Computed values

compound	space group	case	functional	remark	highest-frequency Γ mode without LO–TO splitting [cm⁻¹]
CaS3	Aea2	-	PBEsol+D3(BJ)	without LO-TO splitting	476
GaAl3N4	C2/m	-2% biaxial strain in the (001) plane	r²SCAN	without LO-TO splitting	781